compound & space group & method & result & lab value \\
\hline
radium magnesium chromium fluoride RaMgCrF₇ & P2₁/c & r²SCAN+U & bulk modulus 64 GPa & - \\
neodymium indium germanide Nd₃In₄Ge & I4/mcm & DFT-r2SCAN & ΔH_f -0.71 eV atom⁻¹ & - \\
Fe₃Ni₂ intermetallic & R3̄m & r²SCAN, Reuss's bound at 300 K & bulk modulus in the Reuss approximation at T = 300 K from the r2SCAN meta-GGA 175.6 GPa & Fe0.60Ni0.40 (alloy, Fm-3m): bulk modulus 129 GPa (paramagnetic-state modulus) \\
Ca2SF2 & P-3m1 & DFT-HSE06 & computed VBM–CBM gap 4.76 eV & - \\